Simulation summary

orthorhombic CsKZnSn(010) surface (Ama2, No. 40), 12.3-Å-thick slab | DFT-HSE06 (remark: doubtful: it includes the strain energy of another functional's geometry) | E_surf 0.37 J m⁻²
tetragonal ordered In0.5Al0.5S(100) surface (I4/mcm, No. 140), 7.8-Å-thick slab | DFT-HSE06 (remark: doubtful: it includes the strain energy of another functional's geometry) | E_surf 0.06 J m⁻²
orthorhombic HfMoN2(100) surface (Pnma, No. 62), 8.1-Å-thick slab | BLYP (remark: doubtful: it includes the strain energy of another functional's geometry) | E_surf 2.54 J m⁻²
tetragonal MnGaSn(001) surface (I4/mmm, No. 139), 12.2-Å-thick slab | PBEsol+SOC | E_surf 0.95 J m⁻²
tetragonal Pb5SSe2Te2(100) surface (I4mm, No. 107), 9.3-Å-thick slab | DFT-PBEsol | E_surf 0.25 J m⁻²
orthorhombic Sr3Al2Si2(010) surface (Immm, No. 71), 7.1-Å-thick slab | DFT-PBEsol | E_surf 0.92 J m⁻²
cubic NiSbTe(001) surface (P2_13, No. 198), 12.5-Å-thick slab | DFT-r2SCAN | E_surf 0.46 J m⁻²
orthorhombic CsCNSe(010) surface (Pnma, No. 62), 6.3-Å-thick slab | PET-MAD-S 1.6 (machine-learned potential) | E_surf 0.12 J m⁻²